GaAlAs2 (P-4m2) containing 1.4×10²¹ Si atoms/cm³ in place of 12.5% of the Al atoms, long-range-ordered alloy, periodic impurities in the neutral charge state, lattice vectors from r2SCAN before doping, defect point group -42m
functional: r²SCAN
remark: not checked against measurements
mean radius R1 of the first coordination shell of Si: 2.397 Å
displacement of the Si atom from its ideal lattice site: 0.00 Å
average distance from the original host atom to its nearest neighbors before substitution: 2.454 Å